Simulation summary

Within r2SCAN+rVV10, MgInAlO₄ [Imma] is found to have a volume of 11 Å³ per atom.